Calculated properties

Formula & Space group & Functional & Reflectance at 450 nm [%] & Reflectance at 550 nm [%] & Reflectance at 633 nm [%] & Reflectance at 650 nm [%] \\
\hline
In$_5$IrY & No. 123 & r2SCAN & 56 & 57 & 58 & 57 \\
BiIn$_2$Sr & No. 123 & r2SCAN+rVV10 & 67 & 69 & 73 & 74 \\
ordered AgIn$_{0.5}$Ga$_{0.5}$ & No. 166 & r2SCAN & 82 & 81 & 81 & 80 \\
IrLaSiP & No. 129 & r2SCAN & 44 & 40 & 37 & 37 \\
Zr2SnSb3 & P-4m2 & r2SCAN & 53 & 54 & 51 & 51 \\
Nb$_2$Ta$_2$Ti$_3$ & No. 12 & r2SCAN & 48 & 46 & 54 & 57 \\
InCu$_4$P$_{10}$ & No. 160 & r2SCAN & 38 & 36 & 35 & 34 \\
PbNa$_3$K$_2$ & No. 166 & r2SCAN & 58 & 64 & 63 & 63 \\
LaAs2 & Cmce & r2SCAN+rVV10 & 34 & 42 & 45 & 46 \\
Sn$_2$Al$_2$Au$_5$ & No. 2 & r2SCAN & 67 & 69 & 71 & 72 \\
Pd5CuP & P4/mmm & r2SCAN & 53 & 53 & 56 & 58 \\
Al$_2$Cu$_2$La & No. 139 & r2SCAN & 55 & 55 & 52 & 53 \\